Calculated properties

DD-PBE0 on HSE06 geometries gives Al-site vanadium in corundum (aluminium oxide) (charge -1, spin 3/2, about C3 symmetry, nucleus: V with 6 O at 2.03 to 2.08 Å, part of the defect and with the most spin) a net spin within the atom's Voronoi cell of 2.663 electrons. DD-PBE0 on HSE06 geometries gives a B–B defect pair (B_{Al}–B_{Al}) in w-aluminium nitride (charge -1, spin 1/2, about C1 symmetry, nucleus: N with 1 B at 1.58 Å and 3 Al at 1.91 to 1.92 Å, 1.58 Å from the atom with the most spin) (remark: this charge is never the stable one) a ¹⁴N isotropic hyperfine coupling constant of 13.2 MHz, a ¹⁴N anisotropic hyperfine constant b (A∥ = a + 2b) of 2.03 MHz, a CQ(¹⁴N) of 1.40 MHz and a net spin within the atom's Voronoi cell of 0.046 electrons. DLPNO-CCSD(T)/CBS//B3LYP-D4 plus ωB97M-V/SMD solvation gives the aqueous cleavage of the Si-O bond of Si(OH)F2-OSiH3 (a cluster model of SiO2) by acid hydrolysis with H3O⁺ (2 further explicit waters, etchant at 1 mol/L, associative path) (remark: this method missed its lab check; probably too high, as the hydronium must stay beside the bond) a Gibbs energy of the third reaction intermediate (adduct) minus the summed Gibbs energies of the individual reactants at 25 °C of 74.3 kJ mol⁻¹, a ΔG(TS4) vs. separated reactants (Si–O cleavage, 25 °C) of 75.3 kJ mol⁻¹ and a Gibbs free energy of the product complex relative to the separated reactants at 25 °C of 47.8 kJ mol⁻¹. HSE06 on r2SCAN geometries gives a Zn atom (neighbours O at 1.92, 1.94 and 1.97 Å; H at 1.86 Å; nearest metal Zn at 2.95 Å; 1.86 Å from the defect) at an O vacancy holding one H (charge 0; as H on metal; the missing O was bonded to 2 In and 2 Zn; nearest metals In at 1.6 Å, In at 2.1 Å, Zn at 2.3 Å, Zn at 3.1 Å and Zn at 3.5 Å) in amorphous In-Ga-Zn-O (In:Ga:Zn = 5:1:6) (remark: not checked against measurements; a learned potential made the glass; it may ionize in a larger cell; the isotropic part lacks core polarization; this form is never the stable one in HSE06) a contact hyperfine coupling to the Zn-67 nucleus of 25.0 MHz, a smallest-magnitude principal value of the ⁶⁷Zn hyperfine tensor of 22.4 MHz, a ⁶⁷Zn hyperfine coupling Ayy (intermediate-magnitude principal value) of 22.8 MHz and a largest-magnitude principal component of the zinc-67 hyperfine interaction of 29.8 MHz.